Calculated properties

When InTlBa2Br5Cl in P1 (fixed Sr2TlInBr5Cl cell) is calculated with GW (G0W0@PBEsol), the theoretical E_gap is 4.78 eV.
We ran DFT-HSE06 on L12 Pt3Mn ((110) in-plane biaxial strain of +1.6%) and found that its theoretical E_gap is 0.00 eV.
We ran DFT-HSE06 on Al2Pt2Ir in P-3m1 (under an applied pressure of 5 GPa) and found that its theoretical E_gap is 0.00 eV.
We ran DFT-HSE06 on TaNbAl in I4mm and found that its theoretical E_gap is 0.00 eV.
We ran DFT-PBEsol on NbAu4 in I4/m (-1.6% uniaxial strain along [001]) and found that its theoretical E_gap is 0.00 eV.
We ran OFR2 on Cd2Sn2As2BiSb in C2 (+2.4% [100] uniaxial strain) (remark: doubtful: the gap is so narrow that the bands may be crossed or inverted) and found that its theoretical E_gap is 0.03 eV.
When AlGa6AsSb6 in Imm2 (+0.5% [100] uniaxial strain) is calculated with DFT-HSE06, the theoretical E_gap is 0.90 eV.
We ran DFT-HSE06 on ordered Ga0.75Al0.25As0.5Sb0.5 in Pmm2 ((100) plane strained biaxially by +1.6%, remaining dimensions unchanged) and found that its theoretical E_gap is 0.58 eV.